Sn2SSe (No. 26)
functional: rev-vdW-DF2
atomic volume: 26 Å3/atom

TaInCd2O6 (No. 146)
functional: r2SCAN meta-GGA
hole conductivity effective mass (directional harmonic mean): 3.153 m_0

Mo4SnSTe9 (Cm)
functional: rVV10
average DOS within approximately ±0.4 eV of the Fermi level: 0.442 states/eV per atom

NaLiRaSnSe4 (I-4)
functional: M06-2X
remark: doubtful: the result may have an error that comes from the set-up or the analysis
E_onset (α = 10 μm⁻¹): 5.911 eV
reflectance at 589 nm: 11.27 %
589 nm refractive index: 2.011
193 nm refractive index: 2.683
k at 193 nm: 1.188

GaIn4N5 (No. 87), +1.6% uniaxial strain along [100], other dimensions held
functional: r2SCAN meta-GGA
total energy per atom referenced to zero strain: 2.725 meV/atom
uniaxial stress (tension positive): 4.793 GPa

wurtzite zinc selenide (No. 186)
functional: r²SCANh
calculated energy band gap: 2.4 eV
experimental value: band gap 2.83 eV (wurtzite, 300 K)

W2MoSe3Te3 (No. 156), at 4 GPa
functional: HSE06 hybrid DFT
calculated energy band gap: 0.0 eV

Co4Ir (No. 87)
functional: PBEsol+DMFT
calculated energy band gap: 0.0 eV

NiTiO3 (Pnma)
functional: r2SCAN meta-GGA
calculated energy band gap: 1.4 eV

W8Mo (No. 139)
functional: r2SCAN meta-GGA
atomic volume: 16 Å3/atom

LaTiP2 (R-3m)
functional: optB88-vdW
calculated energy band gap: 0.0 eV

SbNiF6 (No. 148), at 6 GPa
functional: r2SCAN meta-GGA
average DOS within approximately ±0.2 eV of the Fermi level: 0.251 states/eV per atom
DOS spin polarization near EF: -80.05 %
highest spin moment of any atom: 1.662 μ_B

Ni2YbAs2 (No. 139), +1% biaxial strain in the (100) plane
functional: r2SCAN meta-GGA
crystal density: 9.081 g/cc
average nearest-neighbor distance ⟨dNN⟩: 2.492 Å
minimum first-shell distance around Ni: 2.335 Å
longest Ni–X distance (X = first-shell neighbor): 2.344 Å
perpendicular strain ε⊥ along the (100) normal: -0.647 %

Ta2Mo2S7Te (P3m1)
functional: rev-vdW-DF2
calculated energy band gap: 0.0 eV

Cd3V (No. 221), -1.5% uniaxial strain along [110]
functional: AM05
remark: not the ground state
average DOS within approximately ±0.2 eV of the Fermi level: 1.025 states/eV per atom
average band velocity magnitude at EF: 2.910 10⁵ m/s
DOS spin polarization near EF: 26.14 %
highest spin moment of any atom: 2.438 μ_B
total energy per atom referenced to zero strain: 1.115 meV/atom
uniaxial stress (tension positive): -1.279 GPa

PtMn3 (No. 115)
functional: PBEsol+DMFT
largest local d moment surviving at long times in the paramagnet: 2.931 μ_B
largest instantaneous d-shell magnetic moment: 3.274 μ_B

Pb2SrBa3O8 (No. 38)
functional: MACE-MPA-0 (machine-learned potential)
remark: without LO-TO splitting
highest-frequency Γ mode without LO–TO splitting: 645 cm^-1

CrTa2 (No. 139)
functional: SevenNet-0 (machine-learned potential)
remark: doubtful: it relaxed to a cell whose proportions differ from the given one's by over 8%
incompressibility: 210 GPa

InTlB2O6 (No. 148), -3% biaxial strain in the (11-20) plane, other dimensions held
functional: r2SCAN meta-GGA
hole conductivity effective mass (directional harmonic mean): 1.305 m_0
mean in-plane normal stress in the tension-positive convention: -12.08 GPa

C18H14O2S2 (No. 2), at 1 GPa
functional: HSE06+D3(BJ)
calculated direct gap Eg,dir: 1.726 eV
hole conductivity effective mass (directional harmonic mean): 1.578 m_0

PtTi3S8 (No. 166)
functional: AK13
hole conductivity effective mass (directional harmonic mean): 0.409 m_0

VKHFI2 (No. 47)
functional: TASK
average DOS within approximately ±0.2 eV of the Fermi level: 0.587 states/eV per atom
DOS spin polarization near EF: 100 %
highest spin moment of any atom: 2.153 μ_B

Sn6H16O4P2 (No. 2)
functional: HSE06+D3(BJ)
remark: doubtful: it includes the strain energy of another functional's geometry
E_f: -0.2 eV atom⁻¹

ZrB2C (R-3m), on the lattice of UB2C
functional: GGA-PBEsol
remark: without LO-TO splitting
highest-frequency Γ mode without LO–TO splitting: 1302 cm^-1